Simulation summary

harmonic transition-state theory on optB88-vdW//rev-vdW-DF2 predicts that the elementary step CHC(C)CH(O)CC* + * → CHC(C)CHO* + C2* on Ir(100) (remark: the same calculation in rev-vdW-DF2 missed its lab check on barriers) has a decadic logarithm of the forward rate coefficient in s⁻¹ at 200 °C of 10.0, a decadic logarithm of the forward rate coefficient in s⁻¹ at 300 °C of 10.6, a decadic logarithm of the forward rate coefficient in s⁻¹ at 400 °C of 11.0 and a common logarithm of the rate constant of the back reaction in s⁻¹ per site, at 300 °C and unit coverages of 5.3. harmonic transition-state theory on RPBE//rev-vdW-DF2 predicts that the reaction Hf(MeCp)(NH3)* → Hf(NH3)* + (MeCp)* on Hf/N-terminated HfN(100) (remark: the saddle has no imaginary mode on a rigid slab; DFT didn't follow the whole path) has a decadic logarithm of the forward rate coefficient in s⁻¹ at 200 °C of -2.2, a decadic logarithm of the forward rate coefficient in s⁻¹ at 300 °C of 0.5, a decadic logarithm of the forward rate coefficient in s⁻¹ at 400 °C of 2.3 and a common logarithm of the rate constant of the back reaction in s⁻¹ per site, at 300 °C and unit coverages of 7.6.